RPBE run on interstitial H at the coincidence interface of IrAl(110) with O-terminated α-quartz SiO2(0001), one solute atom per 1.27 nm², matched at 10:6 surface cells, rotated by 0°, SiO2 strained by 1.4% and -0.6% (remark: not checked against measurements; an idealized interface, with no sites tried inside the SiO2; the partner has distorted) finished: E_seg,min (bulk interstitial reference in IrAl, negative = bound) = -2.38 eV